Computed values

[PBEsol on r2SCAN+rVV10 geometries] vacuum-separated HfO2 (001) slab containing 6 cation layers and constructed from the monoclinic structure (space group P21/c), 2×1 cell, bare, doped with 2 N for O and 1 O vacancy per 53 Å² cell, dopants in the outermost cation layer (remark: the same calculation in r2SCAN+rVV10 missed its lab check): segregation energy (mid-slab reference, negative values favourable) = -0.734 eV per N
[PBEsol on r2SCAN+rVV10 geometries] isolated slab with 6 metal-atom layers built from bulk ferroelectric Pca21 ZrO2 in the (001) orientation, polar axis c, 1×2 cell, with 2 × (OH⁻ added on the positive face and H⁺ added on the negative face), doped with 2 N for O and 1 O vacancy per 53 Å² cell, dopants in the outermost cation layer at the polarization's negative face (remark: the same calculation in r2SCAN+rVV10 missed its lab check; the doped film is only metastable with the dopants in the middle): segregation energy (mid-slab reference, negative values favourable) = -1.031 eV per N
[r2SCAN+rVV10] a free-standing (001) film of 6 cation layers cut from polar orthorhombic (Pca21) Hf0.5Zr0.5O2, polar axis c, Hf and Zr in alternate planes, 1×2 cell, with 2 × (OH⁻ added on the positive face and H⁺ added on the negative face), doped with 2 N for O and 1 O vacancy per 53 Å² cell, dopants in the outermost cation layer at the polarization's positive face (remark: this method missed its lab check; includes a lasting rearrangement of the host; includes the doped film's leaving its phase with the dopants in the middle): segregation energy (mid-slab reference, negative values favourable) = -0.468 eV per N